Simulation summary

At the DFT-r2SCAN level, the F_N–Zn_Ga center in GaN (defect charge of -1) (remark: such values missed their lab check) shows a N 1s binding energy shift relative to defect-free bulk in the initial-state approximation (single atom 3.7 Å from the defect centre) of -0.65 eV and a N 1s binding energy shift relative to defect-free bulk in the initial-state approximation (single atom 4.1 Å from the defect centre) of -0.58 eV.
According to DFT-r2SCAN, an O atom (bonded to 2 In and 2 Zn; 3.65 Å from the defect) at interstitial H (charge +1; as a hydroxyl; nearest metals In at 2.4 Å, In at 2.4 Å, Ga at 2.4 Å, Zn at 2.6 Å and Zn at 3.2 Å) in amorphous In-Ga-Zn oxide (In:Ga:Zn = 3:1:2) (remark: such values missed their lab check; a learned potential made the glass; the sign means little, as η is near 1) has a nuclear quadrupole coupling constant C_Q of ¹⁷O of 0.91 MHz and an electric-field-gradient (EFG) asymmetry η of 0.94.
According to DFT-r2SCAN, a Ga atom (bonded to 4 O; 2.94 Å from the defect) at an O vacancy (charge +2; the missing O was bonded to 3 In; nearest metals In at 2.3 Å, In at 2.6 Å, Ga at 2.9 Å, In at 3.3 Å and Ga at 3.4 Å) in amorphous In-Ga oxide (In:Ga = 2:1) (remark: such values missed their lab check; a learned potential made the glass) has a C_Q(⁷¹Ga) of 19.0 MHz and an electric-field-gradient (EFG) asymmetry η of 0.52.
At the BEEF-vdW on rev-vdW-DF2 geometries level, an ordered monolayer of the phosphonic acid C6H7O3P (R-PO(OH)2 → RPO3H* + ½ H2, R = phenyl) on bare NiAl(110) surface (3.46 × 10¹⁴ molecules/cm², 2 per cell) (remark: this kind of calculation missed its lab check; such changes were mostly too negative) shows a work function difference (coated minus uncoated) of -1.81 eV.
At the r²SCAN+rVV10//rev-vdW-DF2 level, Rh(EtCp)(CO)2 adsorbed on Rh(111) precovered with 7.6 O per nm² (1.57 nm² surface supercell) (remark: the same calculation in rev-vdW-DF2 missed its lab check on clean surfaces; the layer rearranges into a higher form than its reference, and a lower one may exist; it may split as it lands; the layer has a lower arrangement that the search missed; the search may have missed a lower arrangement of the layer; the slab's lower magnetic state isn't used) shows a coverage-induced change in adsorption energy from the clean surface (positive if weaker) of 0.87 eV.
According to DFT-HSE06, the Se_Si–Ni_i center in Si (M_tot = 1 μ_B at q = +1, M_tot = 0 μ_B at q = 0) has a ΔQ (+1/0) of 1.45 amu^½ Å and a largest single-atom relaxation between charge states +1 and 0 of 0.14 angstrom.
At the r²SCAN+rVV10 level, the etch step *NH2 + *NH → *N + NH3(g) (NH3 forming from NH2 and a neighbouring NH; once the site has reacted with 3 HBr) on bare TiN(100) surface (surface unit cell of 1.16 nm²) (remark: not checked against measurements; a higher saddle may lie on the way; its electronic state is in doubt; the initial surface may have a lower form; the reference surface relaxed to a lower form; the saddle covers only a later part of the step; the saddle covers only part of the step) shows a reverse activation energy from the adsorbed products of 1.61 eV.
According to RPBE on rescaled r²SCAN geometries, one additional F atom incorporated in an amorphous Hf41Si11N48 matrix (mean of the supercells, without zero-point correction) (remark: not checked against measurements; a most stable site has a host atom moved to another place, and a lower one may have been missed; a learned potential made the glass) has a solution energy E_sol at the lowest-energy site (per atom, referenced to F2 gas) of -4.64 eV.
At the scalar-relativistic CCSD(T) level, the nitrogen–tin neutral-atom pair in isolation (lowest-energy electronic solution found, head-on encounter, energy as ECM) (remark: not checked against measurements) shows an apsis of the collision at 1 eV of 1.510 angstrom, an apsis of the collision at 3 eV of 1.449 angstrom, an apsis of the collision at 10 eV of 1.317 angstrom, an apsis of the collision at 30 eV of 1.134 angstrom, an apsis of the collision at 100 eV of 0.882 angstrom and an apsis of the collision at 300 eV of 0.658 angstrom.
According to PBE0-D3(BJ)/SMD//B3LYP-D4, Si-Si bond oxidation in an aqueous medium with HO2⁻ as the oxidant (silicon represented by a SiH(SiH3)2-SiH3 cluster) (2 extra explicit H2O, [etchant] = 1 M, multistep oxidation pathway) (remark: this method missed its lab check) has a ΔG(separated reactants → reactant complex) at 25 °C of 33.9 kJ mol⁻¹, a ΔG_TS1 relative to the sum of the isolated reactants (Si–O bond making, T = 25 °C) of 38.9 kJ mol⁻¹, a relative Gibbs energy of the intermediate (bond unbroken, 25 °C, separated reactants = 0) of 25.7 kJ mol⁻¹, a G_rel of TS2 (Si–O formation + Si–Si scission + O–O scission + H transfer, 25 °C, zero at isolated reactants) of 50.3 kJ mol⁻¹ and a relative Gibbs energy of the post-reaction complex (25 °C, separated reactants as zero) of -458.2 kJ mol⁻¹.
According to DFT-r2SCAN, a Ga atom (bonded to 5 O; 3.27 Å from the defect) at interstitial H (charge -1; as H on metal; nearest metals Zn at 1.7 Å, In at 1.8 Å, Zn at 2.8 Å, Ga at 3.1 Å and In at 3.2 Å) in amorphous multicomponent oxide with In, Ga and Zn cations in a mole ratio of 3:1:1 (remark: not checked against measurements; a learned potential made the glass; usually not the lowest form at this charge; without the cell's charged background, about 0.2 eV higher per unit of positive charge; with the core hole its sign may differ) has a Ga 1s XPS binding energy shift (initial-state approximation) referenced to the mean of all Ga sites in the defect-free film of -0.04 eV and an initial-state ΔBE(Ga 1s) vs. the same atom without the defect of -0.09 eV.
At the r²SCAN+rVV10 level, the ligand transfer F* + B(OCH3)3 → OCH3* + BF(OCH3)2, which hands OCH3 to a top Zn atom (originally bonded to 4 F and 1 O) on fluorinated wurtzite ZnO(10-10) with 11.9 F/nm² (surface unit cell of 1.34 nm²) (remark: the surface is metastable, as it has a lower form) shows a net Bader charge on the reacting F atom at the saddle point of -0.86 e, a net Bader charge on the reacting B atom at the saddle point of 2.44 e and a net Bader charge on the reacting O atom at the saddle point of -1.19 e.
According to rev-vdW-DF2, Ir(CH2CH)(acac)(ads) → Ir(CH2CH)(ads) + acac(ads) on Ir(100) (acac: acetylacetonate) (remark: this method missed its lab check) has an Ea from the adsorbed reactant of 0.88 eV.
At the DFT-HSE06 level, an O vacancy holding one H in amorphous In-Ga-Sn oxide (In:Ga:Sn = 1:1:1) (remark: a learned potential made the glass; not checked against measurements) shows a standard deviation of the per-H reaction energy for H uptake by the vacancy from H2 gas across sites, charge state 0 when empty, +1 when filled, EF at the conduction band minimum of 0.51 eV and a standard deviation of the per-H reaction energy for H uptake by the vacancy from H2 gas across sites, charge state +2 when empty, +1 when filled, EF at the conduction band minimum of 0.34 eV.
According to harmonic transition-state theory on optB88-vdW//rev-vdW-DF2, SiH2I2(ads) → SiH2I(ads) + I(ads) on iPr-dad-precovered (0.6 nm⁻²) Co/Si-terminated CoSi(100) (1.56 nm² cell, iPr-dad: 1,4-diisopropyl-1,4-diazabutadiene) (remark: the same calculation in rev-vdW-DF2 missed its lab check on clean surfaces' barriers) has a log10 of the reverse rate coefficient in s⁻¹ per surface site at 300 °C, for unit coverages of the reacting species of 6.3 and a log10 of the reactive sticking coefficient at 300 °C, neglecting site blocking by the layer of 0.0.
At the DFT-PBEsol level, polar orthorhombic (Pca21) Hf0.5Zr0.5O2 with N on 3.12% of the anion sites and compensating vacancies on 1.56% of the O sites ((111) epitaxial film, -2% biaxial strain, alloy modeled by one Hf16Zr16O61N2 SQS) (remark: not checked against measurements) shows a mean static dielectric constant at fixed strain of 23.2, a clamped out-of-plane dielectric constant of the film (static) of 24.5, a one third of the trace of the optical dielectric tensor of 5.42, an εa at fixed strain (static, long axis) of 20.3, a low-frequency dielectric constant along [010], clamped cell of 24.5 and a static dielectric constant along the polar c axis at fixed strain of 24.7.
At the G0W0@r²SCAN + r²SCAN relaxation energies level, As on Al's site in Ga3AlP4 [P-43m] (an ordered alloy) (remark: a charge may not be stable; not converged with the cell's size; not checked against measurements) shows a (0/-1) acceptor level above the valence band of 2.50 eV.
At the LAK on r²SCAN geometries level, an O atom (bonded to 2 In and 2 Zn; 2.64 Å from the defect) at interstitial H (charge -1; as H on metal; nearest metals Zn at 1.7 Å, In at 2.0 Å, Zn at 2.8 Å, In at 3.3 Å and Zn at 3.4 Å) in amorphous multicomponent oxide with In, Ga and Zn cations in a mole ratio of 1:1:4 (remark: such values missed their lab check; a learned potential made the glass; usually not the lowest form at this charge) shows a nuclear quadrupole coupling constant C_Q of ¹⁷O of -2.08 MHz.
According to PBEsol ΔSCF on r²SCAN+rVV10 geometries, a surface Hf atom (bonded to 6 O, and to O of the adsorbate; 1.1 Å below the adsorbate-free surface's top heavy atom) beside the adsorbed product of the step O-HfCl3* + H2O → O-HfCl2(OH)* + HCl (earlier: HfCl4 binds at O-H and loses Cl as HCl) on hydroxylated (001) surface of monoclinic HfO2 with 7.6 bridging OH groups per nm² (adsorbed at an areal density of 0.95/nm²) (remark: its lab check passed, but had no case like this; its calibration, in a metal, may not carry over; the product may have lower forms; less sure for a transition metal in a compound) has an EB(Hf 4f7/2) (adsorbate-free surface E_vac = 0, calibrated to one experimental line) of 21.23 eV.
At the r²SCAN+rVV10 level, the reaction Si-O + CH3OH → Si-OCH3 + H-O of one molecule with one Si-O bond in a-HfSiO4 (lowest value found among bonds of this type) (remark: barely checked against measurements; a learned potential made the glass; probably about 0.2 eV too low, to judge by coupled cluster on molecules; the search is unsure in glasses with a metal; the molecule may have easier ways to react; the attacked bond doesn't fully break) shows an E(TS) − E(free molecule) − E(empty glass) of 0.30 eV.
At the r²SCAN+rVV10 level, a 6-atom Re cluster on bare GaAs(110) (lowest heaped or upright form) (remark: may include a change of the surface itself) shows a shortest intracluster Re–Re distance of 2.42 angstrom, a shortest distance to a surface As atom of 2.52 angstrom, a cluster charge by Bader (QTAIM) partitioning of 0.64 e, a net Hirshfeld spin moment of the cluster of 1.4 μB and an energy to detach the cluster from the support with its shape held frozen (positive if bound) of 9.84 eV.
At the RPBE + harmonic transition-state theory on rescaled rev-vdW-DF2 geometries and vibrations level, inward diffusive transport of Cl at the mixed Co–Si termination of CoSi2(110) (chlorine coverage 1.2 nm⁻², from the most favorable site on the surface to the most favorable one at most 2.15 Å beneath it) (remark: not checked against measurements; a lower route may have been missed; the saddle leads to a state with a displaced host atom) shows a rate constant at 200 °C expressed as log₁₀(k/s⁻¹) of -56.6, a rate constant at 300 °C expressed as log₁₀(k/s⁻¹) of -44.6 and a rate constant at 400 °C expressed as log₁₀(k/s⁻¹) of -36.1.
At the DFT-r2SCAN level, an O atom (bonded to 2 Hf at 1.92 to 2.01 Å with an angle of 130°; 2.6 Å from the defect's centre; 4.2 Å into the amorphous HfO2 from the electrode's outer plane) at F on O's site (2.0 Å into the amorphous HfO2 from the electrode's outer plane) in a stack of TiN(001)/a-HfO2/TiN(001) stack (remark: one small model of the interface; the stack has a lower, rebuilt form) shows a ground-state net Bader charge on the oxygen atom of -1.29 e and a core-hole-induced increase in on-site electron occupation for bands within about 1 eV of EF of 0.00.
At the DFT-PBEsol level, the band of the C-C stretch of CH3 bonded to C (mixed with the N-C stretch of CH2 bonded to C and N; the lower in wavenumber of 2 such; 2 modes per cell) at the reacting site after the step O-H* + O-Hf(NEtMe)3* → (O)2Hf(NEtMe)2* + HNEtMe (earlier: Hf(NEtMe)4 binds at O-H and loses NEtMe as HNEtMe) on amorphous SiO2 with 4.1 OH per nm² (1.5 nm² cell) (remark: such values missed their lab check in r2SCAN+rVV10; one small patch, and a learned potential made the glass; the product may have lower forms) shows an ω_harm (intensity-weighted mean) of 886 cm⁻¹.
At the transition-state theory with Eckart tunneling on PW6B95-D3(BJ)//ωB97X-D3(BJ) (ωB97X-V for some structures) level, the exchange reaction WHF5(g) + BH3(g) → WH2F4(g) + BH2F(g) (remark: not checked against measurements; overstated, as the saddle lies below the reactants) shows a decadic logarithm of the reaction rate constant in cm³ per molecule per second at 100 °C in the high-pressure limit of -9.2, a decadic logarithm of the reaction rate constant in cm³ per molecule per second at 200 °C in the high-pressure limit of -9.2, a decadic logarithm of the reaction rate constant in cm³ per molecule per second at 300 °C in the high-pressure limit of -9.2 and a decadic logarithm of the reaction rate constant in cm³ per molecule per second at 400 °C in the high-pressure limit of -9.5.
According to r²SCAN ΔSCF, an In atom (with a share of the trapped electrons; neighbours O at 2.07, 2.14, 2.20, 2.28 and 2.43 Å; nearest metal In at 2.85 Å; 1.89 Å from the defect) at an O vacancy with one H 2.9 Å away (charge -1; as H on metal; the missing O was bonded to 3 In; the metals nearest to the vacant site are In at 1.9 Å, In at 1.9 Å, In at 2.0 Å, Zn at 2.9 Å and Ga at 3.5 Å) in amorphous InGaZnO4 cooled from the melt at 3 K/ps (remark: not checked against measurements; a learned potential made the glass; metals trap two of the electrons, and in HSE06 such forms are almost never as stable as charge +1; includes a lasting rearrangement of the glass; without the cell's charged background, about 0.2 eV higher per unit of positive charge) has an In 3d core-level binding energy shift relative to the In average in the defect-free film of -0.53 eV.
At the DFT-PBEsol level, layered hexagonal (held flat) Al0.75Sc0.25N with As on 4.17% of the anion sites (stress-free, one quasi-random Al36Sc12N46As2 cell) (remark: not checked against measurements) shows an energy above the wurtzite phase of 165.6 meV per formula unit.
At the ωB97M-V/C-PCM//B3LYP-D4 level, HF2⁻-induced splitting of Si(OH)3-Ge(SiH3)3 (SiGe model cluster) at its Si–Ge bond under aqueous conditions (3 additional explicit water molecules, 1 M etchant, associative mechanism) (remark: this method missed its lab check; in ωB97M-V/SMD it lies below a neighboring minimum, so is no barrier from that side) shows a ΔG of TS2 vs. separated reactants (Si–Ge cleavage, 25 °C) of 25.9 kJ mol⁻¹.
At the PBEsol ΔSCF on r²SCAN+rVV10 geometries level, a C atom (bonded to 3 H and C; 2.3 Å above the adsorbate-free surface's top heavy atom) of intact adsorbed SiH2(NHtBu)2 on clean (0001) surface of β-Si3N4 (adsorbed at an areal density of 0.67/nm²) (remark: its lab check passed, but had no case like this; the surface is metastable, as it has a lower form; partly dissociated, with a bond stretched by over 18%; at best metastable, as a reacted form is lower) shows an EB(C 1s) (adsorbate-free surface E_vac = 0, calibrated to one experimental line) of 289.66 eV.
According to r²SCAN-D4//ωB97X-D3(BJ), the gas-phase ligand exchange HfH2(CH3O)2 + SiH4 → HfH3(CH3O) + SiH3OCH3 (remark: not checked against measurements) has an enthalpy change of the reaction at 298 K of 126.5 kJ mol⁻¹.
According to r²SCAN+rVV10 + harmonic transition-state theory on rescaled rev-vdW-DF2 geometries and vibrations, oxygen out-diffusion at the Si-terminated C49-TiSi2(021) surface (axes a < c < b, 1.2 O atoms/nm², from its most stable site 2.37 to 4.73 Å deep to that up to 2.37 Å deep) (remark: not checked against measurements; the real surface would probably be partly covered by its own adatoms) has a rate constant at 200 °C expressed as log₁₀(k/s⁻¹) of 8.2, a rate constant at 300 °C expressed as log₁₀(k/s⁻¹) of 9.0 and a rate constant at 400 °C expressed as log₁₀(k/s⁻¹) of 9.6.
According to PBEsol on HSE06 geometries, N on O's site next to Zn on Sn's site in rutile SnO2 [P42/mnm] (charge -2, spin 1/2, about C2v symmetry, nucleus: Zn with 1 N at 2.06 Å and 5 O at 2.06 to 2.14 Å, part of the defect, 2.06 Å from the atom with the most spin) (remark: the sign means little, as η is near 1) has a CQ(⁶⁷Zn) of 14.6 MHz.